First-principles data

compound & space group & system & functional & remark & result \\
\hline
BiMgRb & P4/nmm & Se substitutional on Bi (Se$_\text{Bi}$), 1-in-8 replacement & r2SCAN+rVV10 & doubtful: it includes the strain energy of another functional's geometry & substitutional energy -0.6 eV \\
Sn$_2$CaK$_2$S$_4$(010) surface & C2/m & film thickness 8.1 Å & N12-SX & - & valence band maximum below the vacuum level 4.7 eV \\
Ga$_3$Pt$_3$Sc & R$\bar{3}$ & - & HSE06 & - & DOS within ~0.4 eV of E$_F$ 0.224 states/eV per atom \\
La$_2$BaSe$_3$ & P$\bar{3}$m1 & - & PET-MAD-S 1.6 (machine-learned potential) & without LO-TO splitting & highest optical phonon frequency at Γ 170 cm⁻¹ \\
Ca2ScAl2Se6 & C2 & - & PET-MAD-S 1.6 (machine-learned potential) & - & formation enthalpy -1.6 eV atom⁻¹ \\
AlAg$_2$(100) surface & C2/m & film thickness 19.8 Å & PBEsol & - & surface energy per unit area 1.2 J m⁻² \\
Ni$_2$PdGe$_2$ & P1 & Au substitutional on Pd (Au$_\text{Pd}$) (12-fold site), 1-in-6 replacement & r2SCAN & - & substitutional energy 1.1 eV \\
Mg$_4$Ra$_4$Sb$_3$PH$_4$ & P3m1 & - & HSE06 & - & formation enthalpy -0.8 eV atom⁻¹ \\